Calculated properties

When β-Zn2P2O7 is calculated with HSE06, the calculated least direct gap is 6.53 eV and the calculated band gap with spin-orbit coupling is 5.94 eV.

When K2PbSc2O6 (No. 12) is calculated with r2SCAN, the field gradient Vzz (K) is -4.28 ×10²¹ V/m², the field gradient's asymmetry (K) is 0.02, the quadrupole coupling size (K) is 6.25 MHz, the highest NQR line (K) is 3.12 MHz, the field gradient Vzz (Pb) is 17.2 ×10²¹ V/m² and the field gradient's asymmetry (Pb) is 0.42.

We ran r²SCAN shifted to the HSE06 gap on PdSiS (No. 29) and found that its refractive index at 589 nm (along a) is 4.77, its refractive index at 589 nm (along b) is 5.49 and its refractive index at 589 nm (along c) is 5.10.

We ran r²SCAN+rVV10 on PbCdI4 (No. 12) and found that its electron mass (along b) is 0.33 m_e, its electron mass (at 3° from the normal to the ab plane) is 0.44 m_e and its electron mass (at 3° from a) is 0.81 m_e.

When YIn2 (No. 191) is calculated with r2SCAN, the energy of formation is -0.54 eV/atom.

When Co4Ni3 (No. 71) is calculated with r2SCAN, the electrons per atom (filled shells, Co 3d) is 7.7, the band centre from the Fermi level (filled shells, Co 3d) is -2.99 eV, the electrons per atom (filled shells, Ni 3d) is 8.8 and the band centre from the Fermi level (filled shells, Ni 3d) is -2.43 eV.

We ran r2SCAN on La2BiO5 (No. 14) and found that its states at Fermi level with spin-orbit coupling is 0.05 per eV per atom.

When Tl2TaSCl5 (I4mm) is calculated with r²SCAN+rVV10 shifted to the HSE06 gap, the onset of direct absorption at 1 per μm is 3.63 eV, the calculated onset above band gap is 0.72 eV, the onset of direct absorption at 10 per μm is 3.82 eV, the direct absorption at 589 nm is 0.00 per μm and the efficiency of an ideal solar cell 0.5 μm thick by direct absorption is 0.7 %.

We ran r2SCAN on Zr3NiCu2Al3 (No. 189) and found that its elastic constant (C11) is 225 GPa, its elastic constant (C12) is 81.1 GPa, its elastic constant (C13) is 107 GPa, its elastic constant (C33) is 192 GPa and its elastic constant (C44) is 113 GPa.

We ran r2SCAN on AgZnSb (C2/m) and found that its plasma frequency is 2.06 eV, its rms Fermi velocity is 5.83 ×10⁵ m/s, its resistivity times mean free path is 73.3 ×10⁻¹⁶ Ω m², its lowest plasma frequency is 1.50 eV, its highest plasma frequency is 2.35 eV and its resistivity times mean free path along best axis is 58.4 ×10⁻¹⁶ Ω m².

When La4FeZn3 (No. 123) is calculated with r2SCAN, the energy of formation is -0.14 eV/atom.

When ZrTa2Nb (No. 123) is calculated with r2SCAN, the plasma frequency is 6.41 eV, the rms Fermi velocity is 4.68 ×10⁵ m/s, the resistivity times mean free path is 5.96 ×10⁻¹⁶ Ω m², the lowest plasma frequency is 5.51 eV, the highest plasma frequency is 6.82 eV and the resistivity times mean free path along best axis is 5.14 ×10⁻¹⁶ Ω m².

When C30H26MnN4O4S2 (No. 2) is calculated with HSE06, the calculated band gap is 2.41 eV.

We ran r2SCAN on Na2Mg(PO4)F (Pbcn) and found that its nearest neighbours (P–O) is 1.53 Å, its nearest neighbours (Mg–F) is 1.98 Å, its nearest neighbours (Na–O) is 2.27 Å and its nearest neighbours (Na–F) is 2.34 Å.

When Mn2Fe3Zn (P4/mmm) is calculated with r2SCAN, the mean Bader basin volume (Mn) is 12.3 Å³, the mean Bader basin volume (Fe) is 13.1 Å³ and the mean Bader basin volume (Zn) is 13.1 Å³.

We ran r²SCAN+U on FeOF (No. 4) and found that its hole mass (at 7° from c) is 1.4 m_e, its hole mass (along b) is 3.7 m_e and its hole mass (at 7° from the normal to the bc plane) is 4.1 m_e.